| Compound | Theory | Remark | Result |
|---|---|---|---|
| Mn on Mo's site beside an adatom of H in free-standing monolayer 2H-MoSe2 | HSE06 | the same atoms are lower as another defect; a hybrid suits the metal reservoir poorly; not checked against measurements | formation energy when neutral (from α-Mn, H2 gas and bcc Mo) 2.56 eV |
| Si on Sn's site in free-standing monolayer SnO | rev-vdW-DF2 | the same atoms are lower as another defect; a lower bound, as the guest's own compounds aren't counted; not checked against measurements | ΔEf, neutral charge state, Sn-rich, Si supplied by diamond-cubic Si -0.50 eV; ΔEf, neutral charge state, O-rich, Si supplied by diamond-cubic Si -3.13 eV |
| Ti on Mo's site in free-standing monolayer MoS2 (2H) under 4% biaxial tension | rev-vdW-DF2 | a lower bound, as the guest's own compounds aren't counted; not checked against measurements | defect formation energy in the neutral charge state, Mo-rich limit, hcp Ti reference -0.79 eV; defect formation energy in the neutral charge state, S-rich limit, hcp Ti reference -3.33 eV |
| Zn-on-B substitutional defect paired with a neighbouring H adatom in unsupported monolayer h-BN | r²SCAN+rVV10 | depends on the cell's size; not checked against measurements | formation energy when neutral (from hcp Zn, H2 gas and α-B) 5.08 eV |
| an adatom of Pt on free-standing monolayer 1T-SnSe2 | rev-vdW-DF2 | the adatom has sunk in, nearly as a split interstitial; not checked against measurements | formation energy for charge state q = 0, with μ_Pt from face-centered cubic Pt 0.39 eV |
| Fe_Zr point defect in suspended monolayer 1T-ZrS₂ | r²SCAN+rVV10 | not checked against measurements | formation energy when neutral (from bcc Fe and hcp Zr) 5.37 eV |
| substitutional NO at the Se site in a freestanding InSe monolayer | rev-vdW-DF2 | a lower bound, as the guest's own compounds aren't counted; not checked against measurements | formation energy of the neutral defect under In-rich conditions, with N from N₂ gas and O from O₂ gas 0.13 eV; formation energy of the neutral defect under Se-rich conditions, with N from N₂ gas and O from O₂ gas 1.02 eV |